DFT results

## Ca3Pt2Ni7 (space group R-3m), neutral v_Ca center (16-fold site), 36-atom supercell
r²SCAN results
average DOS within approximately ±0.4 eV of the Fermi level: 0.864 states/eV per atom
near-E_F spin polarization: -46.12 %
maximum local spin moment: 0.521 μB

## ZnCd3As4O14 (space group P1)
LDA results
remark: doubtful: it includes the strain energy of another functional's geometry
ΔE_mix vs. P-1 Zn2As2O7 and P-1 Cd2As2O7: -5.847 meV atom⁻¹

## Ba4SrIn6 (space group P-6m2), neutral N interstitial, 33-atom cell, from the pure elements
PET-MAD-S 1.6 (machine-learned potential) results
E_f: -0.85 eV

## SnClBr (space group Pnma), neutral v_Br center, pure-element reservoirs, 24-atom supercell
r²SCAN results
remark: doubtful: it includes the strain energy of another functional's geometry
E_f: 2.90 eV